Computed values

We ran LAK with a full core hole on r2SCAN geometries on an O atom (neighbours In at 2.06 Å (which has 5 O), In at 2.17 Å (6 O), In at 2.25 Å (6 O), In at 2.30 Å (5 O)) in amorphous In-Zn-O with In:Zn = 2:1 (pristine structure from quench run 7, 1 eV line broadening, absolute energy scale set by the measured peak of ZnO) (remark: not checked against measurements; a learned potential made the glass) and found that its peak cross-section of the O K-edge absorption (1st of 4 peaks) is 1.25 Mb, its peak cross-section of the O K-edge absorption (2nd of 4 peaks) is 0.61 Mb, its peak cross-section of the O K-edge absorption (3rd of 4 peaks) is 0.54 Mb and its peak cross-section of the O K-edge absorption (4th of 4 peaks) is 0.42 Mb.
We ran LC-ωPBE-D3(BJ)/SMD//B3LYP-D4 on OH⁻ attack, with N(CH₃)₄⁺ present, on the B-O bond of the BSG cluster BF₂-OSi(OH)₃ in water (associative reaction path, 1 M etchant as a preformed complex, 3 added explicit waters) (remark: this method missed its lab check) and found that its Gibbs energy of the reactant complex relative to the separated reactants (25 °C) is -23.8 kJ/mol, its Gibbs energy of the first intermediate relative to the separated reactants (adduct, 25 °C) is -115.8 kJ/mol, its Gibbs energy of the second transition state relative to the separated reactants (3 H transfers, 25 °C) is -23.5 kJ/mol, its Gibbs energy of the second intermediate relative to the separated reactants (adduct, 25 °C) is -23.1 kJ/mol, its Gibbs energy of the third transition state relative to the separated reactants (B-O breaks, 25 °C) is -18.9 kJ/mol and its Gibbs energy of the product complex relative to the separated reactants (25 °C) is -115.4 kJ/mol.
When TS(Ru(C₆H₆) + CH₄ → RuH(C₆H₆)(CH₃), gas-phase oxidative addition) (step 2 of 2 on the singlet surface) is calculated with ωB97X-D3(BJ) (remark: spin-contaminated), the magnitude of the imaginary frequency is 803 cm-1, the total Hirshfeld charge on the first reactant's atoms is 0.07 e and the magnitude of the net spin population on the first reactant's atoms is 0.02.
When aqueous Cd-Te scission with H₃PO₄ as the etching species (Cd(OH)(H₂O)₂-TeH cluster for CdTe) (3 additional explicit water molecules, 1 M etchant, pathway in which the metal first binds the incoming group) is calculated with ωB97M-V/SMD//B3LYP-D4 (remark: this method missed its lab check; the change with temperature is unreliable; the metal has fewer neighbors than in many solids, so may react far more easily than its film; the metal may hold too few waters; ωB97M-V's barriers on metals are below measured ones), the Gibbs energy barrier at 80 °C (largest rise from the reactants or any minimum reached first) is 50.3 kJ/mol, the log10 of the Eyring rate per bond in s⁻¹ (80 °C, 1 mol/L of etchant) is 5.4, the Gibbs energy barrier at 160 °C (largest rise from the reactants or any minimum reached first) is 47.9 kJ/mol and the log10 of the Eyring rate per bond in s⁻¹ (160 °C, 1 mol/L of etchant) is 7.2.